Computed values

reaction Ir(hfac)(CO)2* + O* → Ir(CO)2* + CF3C(O)2CHC(CF3)O* on Ir(211), hfac: hexafluoroacetylacetonate
functional: harmonic transition-state theory on RPBE//rev-vdW-DF2
remark: the path may rise further; only an estimate, as no saddle converged
log10 of the forward rate constant in s⁻¹ (200 °C, per site at unit coverages): -3.4
log10 of the forward rate constant in s⁻¹ (300 °C, per site at unit coverages): -0.4
log10 of the forward rate constant in s⁻¹ (400 °C, per site at unit coverages): 1.8
log10 of the backward rate constant in s⁻¹ (300 °C, per site at unit coverages): 1.3

conversion of adsorbed H2O and adsorbed iodine into adsorbed HI and adsorbed OH on Al/Sc-terminated Al3Sc(111)
functional: harmonic transition-state theory on optB88-vdW//rev-vdW-DF2
remark: the same calculation in rev-vdW-DF2 missed its lab check on barriers
log10 of the forward rate constant in s⁻¹ (200 °C, per site at unit coverages): 2.9
log10 of the forward rate constant in s⁻¹ (300 °C, per site at unit coverages): 4.2
log10 of the forward rate constant in s⁻¹ (400 °C, per site at unit coverages): 5.2
log10 of the backward rate constant in s⁻¹ (300 °C, per site at unit coverages): 9.2

reaction of adsorbed cyclo[CCH(O)CH2CH2CCHCH2CH] with adsorbed O to adsorbed cyclo[CCH(O)CH2CH2CCHCHCH] and OH on Rh(211)
functional: harmonic transition-state theory on rev-vdW-DF2
remark: this method missed its lab check on barriers
log10 of the forward rate constant in s⁻¹ (200 °C, per site at unit coverages): -0.7
log10 of the forward rate constant in s⁻¹ (300 °C, per site at unit coverages): 1.7
log10 of the forward rate constant in s⁻¹ (400 °C, per site at unit coverages): 3.4
log10 of the backward rate constant in s⁻¹ (300 °C, per site at unit coverages): -5.4

reaction Me-amd* → CH3NC(CH3)NCH2* + H* on Ru(0001), Me-amd: N,N'-dimethylacetamidinate
functional: harmonic transition-state theory on RPBE//rev-vdW-DF2
log10 of the forward rate constant in s⁻¹ (200 °C): 9.3
log10 of the forward rate constant in s⁻¹ (300 °C): 10.0
log10 of the forward rate constant in s⁻¹ (400 °C): 10.5
log10 of the backward rate constant in s⁻¹ (300 °C, per site at unit coverages): 6.1

the reaction SiH4* → SiH3* + H* on Si-terminated CoSi2(111) precovered with 3.6 CO per nm², 1.12 nm² cell
functional: harmonic transition-state theory on RPBE//rev-vdW-DF2
remark: the reactant is unbound in this method, so this means little
log10 of the forward rate constant in s⁻¹ (200 °C): 3.8
log10 of the forward rate constant in s⁻¹ (300 °C): 5.2
log10 of the forward rate constant in s⁻¹ (400 °C): 6.2

SiI2* → SiI* + I* on the Si-terminated NbSi2(10-12) surface
functional: harmonic transition-state theory on RPBE//rev-vdW-DF2
remark: the surface itself rearranges
log10 of the forward rate constant in s⁻¹ (200 °C): 12.0
log10 of the forward rate constant in s⁻¹ (300 °C): 12.1
log10 of the forward rate constant in s⁻¹ (400 °C): 12.1

elementary step CH3CH* → CH3C* + H* on the Ru/Si-terminated (110) surface of RuSi in the CsCl structure type
functional: harmonic transition-state theory on r2SCAN+rVV10//rev-vdW-DF2
remark: the same calculation in rev-vdW-DF2 missed its lab check on barriers
log10 of the forward rate constant in s⁻¹ (200 °C): 11.6
log10 of the forward rate constant in s⁻¹ (300 °C): 11.9
log10 of the forward rate constant in s⁻¹ (400 °C): 12.1
log10 of the backward rate constant in s⁻¹ (300 °C, per site at unit coverages): 9.7

dissociation of adsorbed cyclo[CH2CH2CH2CH2CH2CH2] into cyclo[CH2CH2CH2CH2CH2CH]* and H* on Mo(110)
functional: harmonic transition-state theory on optB88-vdW//rev-vdW-DF2
remark: the same calculation in rev-vdW-DF2 missed its lab check on barriers
log10 of the forward rate constant in s⁻¹ (200 °C): 5.6
log10 of the forward rate constant in s⁻¹ (300 °C): 6.8
log10 of the forward rate constant in s⁻¹ (400 °C): 7.6
log10 of the backward rate constant in s⁻¹ (300 °C, per site at unit coverages): 4.6
log10 of the reaction probability per collision from the gas (300 °C): -2.1

dissociation of adsorbed CH3NCH2 into adsorbed CH3NCH and H on the N/Ti-terminated TiN(100) surface
functional: harmonic transition-state theory on RPBE//rev-vdW-DF2
log10 of the forward rate constant in s⁻¹ (200 °C): -0.7
log10 of the forward rate constant in s⁻¹ (300 °C): 1.4
log10 of the forward rate constant in s⁻¹ (400 °C): 3.0
log10 of the backward rate constant in s⁻¹ (300 °C, per site at unit coverages): 6.3
log10 of the reaction probability per collision from the gas (300 °C): -13.4

dissociation of adsorbed CHNH into adsorbed CNH and H on the Hf/N-terminated HfN(100) surface
functional: harmonic transition-state theory on RPBE//rev-vdW-DF2
remark: the program warned about an electronic state
log10 of the forward rate constant in s⁻¹ (200 °C): 1.1
log10 of the forward rate constant in s⁻¹ (300 °C): 3.2
log10 of the forward rate constant in s⁻¹ (400 °C): 4.7
log10 of the backward rate constant in s⁻¹ (300 °C, per site at unit coverages): 6.6

dissociation of adsorbed CH3CHC into adsorbed CH2CHC and H on the Co/Si-terminated CoSi(100) surface
functional: harmonic transition-state theory on r2SCAN+rVV10//rev-vdW-DF2
remark: the same calculation in rev-vdW-DF2 missed its lab check on barriers; the slab's lower magnetic state isn't used
log10 of the forward rate constant in s⁻¹ (200 °C): 8.1
log10 of the forward rate constant in s⁻¹ (300 °C): 8.9
log10 of the forward rate constant in s⁻¹ (400 °C): 9.4
log10 of the backward rate constant in s⁻¹ (300 °C, per site at unit coverages): 9.5

SiClI3* → SiClI2* + I* on the Si-terminated NiSi2(111) surface
functional: harmonic transition-state theory on rev-vdW-DF2
remark: this method missed its lab check on barriers
log10 of the forward rate constant in s⁻¹ (200 °C): 10.3
log10 of the forward rate constant in s⁻¹ (300 °C): 10.8
log10 of the forward rate constant in s⁻¹ (400 °C): 11.2
log10 of the backward rate constant in s⁻¹ (300 °C, per site at unit coverages): -0.5
log10 of the reaction probability per collision from the gas (300 °C): -0.9

reaction AlH(acac)* → Al(acac)* + H* on Al-terminated RuAl(100), acac: acetylacetonate
functional: harmonic transition-state theory on optB88-vdW//rev-vdW-DF2
remark: the same calculation in rev-vdW-DF2 missed its lab check on barriers
log10 of the forward rate constant in s⁻¹ (200 °C): 1.9
log10 of the forward rate constant in s⁻¹ (300 °C): 4.0
log10 of the forward rate constant in s⁻¹ (400 °C): 5.5
log10 of the backward rate constant in s⁻¹ (300 °C, per site at unit coverages): 8.3

reaction Al(dmap)Cl* → Al(dmap)* + Cl* on Al-terminated θ-CuAl2(001), dmap: 1-dimethylamino-2-propoxide
functional: harmonic transition-state theory on optB88-vdW//rev-vdW-DF2
remark: the same calculation in rev-vdW-DF2 missed its lab check on barriers; the surface itself rearranges; an earlier saddle may be higher
log10 of the forward rate constant in s⁻¹ (200 °C): 7.6
log10 of the forward rate constant in s⁻¹ (300 °C): 8.5
log10 of the forward rate constant in s⁻¹ (400 °C): 9.0
log10 of the backward rate constant in s⁻¹ (300 °C, per site at unit coverages): 11.6

splitting of Al(CH3)Br2* into AlBr2* and CH3* on the Al3Ta(110) surface with aluminum as the outermost layer
functional: harmonic transition-state theory on r2SCAN+rVV10//rev-vdW-DF2
remark: the same calculation in rev-vdW-DF2 missed its lab check on barriers; no saddle, and the path may rise further
log10 of the forward rate constant in s⁻¹ (200 °C): 6.7
log10 of the forward rate constant in s⁻¹ (300 °C): 8.0
log10 of the forward rate constant in s⁻¹ (400 °C): 8.7
log10 of the backward rate constant in s⁻¹ (300 °C, per site at unit coverages): 13.1
log10 of the reaction probability per collision from the gas (300 °C): 0.0

the reaction O2* → 2 O* on Ni(111)
functional: harmonic transition-state theory on optB88-vdW//rev-vdW-DF2
remark: the same calculation in rev-vdW-DF2 missed its lab check on barriers; it probably has a faster way to split
log10 of the forward rate constant in s⁻¹ (200 °C): 12.3
log10 of the forward rate constant in s⁻¹ (300 °C): 12.4
log10 of the forward rate constant in s⁻¹ (400 °C): 12.4
log10 of the backward rate constant in s⁻¹ (300 °C, per site at unit coverages): -15.4
log10 of the reaction probability per collision from the gas (300 °C): 0.0

cyclo[CH(SiI)CHCHCHCH]* → cyclo[CH(Si)CHCHCHCH]* + I* on the Sc/Si-terminated ScSi(010) surface (axes c < a < b)
functional: harmonic transition-state theory on rev-vdW-DF2
remark: this method missed its lab check on barriers; the path may rise further; a lower path, on which other bonds change too, may exist; the barrier may be far too high, as the path may not begin at the reactant's lowest pose; only an estimate, as no saddle converged
log10 of the forward rate constant in s⁻¹ (200 °C): 4.3
log10 of the forward rate constant in s⁻¹ (300 °C): 5.6
log10 of the forward rate constant in s⁻¹ (400 °C): 6.5

elementary step CH2C(C)CH* + * → CH2CC* + CH* on tetragonal MoSi2(112) with Si termination
functional: harmonic transition-state theory on RPBE//rev-vdW-DF2
remark: the surface itself rearranges
log10 of the forward rate constant in s⁻¹ (200 °C): -7.1
log10 of the forward rate constant in s⁻¹ (300 °C): -3.5
log10 of the forward rate constant in s⁻¹ (400 °C): -0.9
log10 of the backward rate constant in s⁻¹ (300 °C, per site at unit coverages): -1.0

H atom transfer from adsorbed SiHF3 to the Si-terminated (112) surface of tetragonal WSi2, leaving SiF3*
functional: harmonic transition-state theory on optB88-vdW//rev-vdW-DF2
remark: the same calculation in rev-vdW-DF2 missed its lab check on barriers
log10 of the forward rate constant in s⁻¹ (200 °C): 5.7
log10 of the forward rate constant in s⁻¹ (300 °C): 6.7
log10 of the forward rate constant in s⁻¹ (400 °C): 7.4
log10 of the backward rate constant in s⁻¹ (300 °C, per site at unit coverages): -1.9
log10 of the reaction probability per collision from the gas (300 °C): -6.2

surface reaction MoCl5* + SiH3* ⟶ MoCl4* + SiH3Cl* on the Si-terminated Mo3Si(110) slab
functional: harmonic transition-state theory on optB88-vdW//rev-vdW-DF2
remark: the same calculation in rev-vdW-DF2 missed its lab check on barriers; close to its periodic image, so may depend on the cell's size
log10 of the forward rate constant in s⁻¹ (200 °C, per site at unit coverages): 3.4
log10 of the forward rate constant in s⁻¹ (300 °C, per site at unit coverages): 5.0
log10 of the forward rate constant in s⁻¹ (400 °C, per site at unit coverages): 6.1
log10 of the backward rate constant in s⁻¹ (300 °C, per site at unit coverages): 0.1

elementary step Ni(CO)4* → Ni(CO)3* + CO* over the Al/Ni termination of NiAl(110) after deposition of 12.8 Al atoms per nm², supercell area of 0.94 nm²
functional: harmonic transition-state theory on rev-vdW-DF2
remark: this method missed its lab check on clean surfaces' barriers; the surface itself rearranges; an adsorbed state may be short-lived; the saddle has no imaginary mode on a rigid slab; may be too fast, as any rise to the separated fragments isn't counted
log10 of the forward rate constant in s⁻¹ (200 °C): 5.3
log10 of the forward rate constant in s⁻¹ (300 °C): 6.3
log10 of the forward rate constant in s⁻¹ (400 °C): 6.9

SiH2I2(a) → SiHI2(a) + H(a) step on the C49-TiSi2(021) slab terminated by Si (bulk cell with a < c < b)
functional: harmonic transition-state theory on optB88-vdW//rev-vdW-DF2
remark: the same calculation in rev-vdW-DF2 missed its lab check on barriers; it probably has a faster way to split; the saddle is mainly another motion than the bond's breaking; further bonds break past the saddle
log10 of the forward rate constant in s⁻¹ (200 °C): 9.9
log10 of the forward rate constant in s⁻¹ (300 °C): 10.3
log10 of the forward rate constant in s⁻¹ (400 °C): 10.6
log10 of the reaction probability per collision from the gas (300 °C): -1.7

reaction Rh(C2H4)2* → Rh(C2H4)* + C2H4* on Si-terminated MnP-type RhSi(011) (axes b < a < c)
functional: harmonic transition-state theory on r2SCAN+rVV10//rev-vdW-DF2
remark: the same calculation in rev-vdW-DF2 missed its lab check on barriers
log10 of the forward rate constant in s⁻¹ (200 °C): 3.8
log10 of the forward rate constant in s⁻¹ (300 °C): 5.6
log10 of the forward rate constant in s⁻¹ (400 °C): 6.8
log10 of the backward rate constant in s⁻¹ (300 °C, per site at unit coverages): 5.7

decomposition of adsorbed C2H5 to adsorbed C2H4 and adsorbed H on silicon-terminated TiSi(210) (indexed with b < c < a)
functional: harmonic transition-state theory on RPBE//rev-vdW-DF2
log10 of the forward rate constant in s⁻¹ (200 °C): 6.4
log10 of the forward rate constant in s⁻¹ (300 °C): 7.6
log10 of the forward rate constant in s⁻¹ (400 °C): 8.4
log10 of the backward rate constant in s⁻¹ (300 °C, per site at unit coverages): 12.0